crystal; space group; system; method; calculated smallest direct gap [eV]
Mg2Ga2S5; P-3m1; -; rVV10; 1.018
ordered SnS1.5Se0.5; Cm; isolated sheet, thickness of 2 layers; HSE06@PBE; 1.825
(100)-oriented In2 N4 Sc1 Y1 surface; I-4m2; 7.1 Å thick; HSE06; 1.991
(010)-oriented Pb1 Sn2 Te3 surface; Immm; 12.7 Å thick; HSE06; 1.011
(11-20)-oriented F6 Pb1 Zn1 surface; R-3; 13.1 Å thick; HISS+SOC; 4.978
Hf1 S4 Se4 Sn3; Cm; isolated sheet, 1 monolayer; rVV10; 0.510
(100)-oriented Ag1 I2 Tl1 surface; I4/mcm; 8.2 Å thick; HSE06; 2.533
(010)-oriented Ba2 O5 Y2 surface; C2/m; 8.5 Å thick; HSE12; 3.710
B2NP; P-4m2; (100) surface, 13.0 Å film; r2SCAN; 1.161
(010)-oriented Ba1 Cs2 I4 surface; C2/m; 10.1 Å thick; HSE12; 4.675
RbLiBr2; Immm; (100) surface, 6.4 Å film; HISS; 5.239
(010)-oriented Cu2 Fr1 Rb1 Te2 surface; Cm; 6.5 Å thick; r2SCAN; 1.825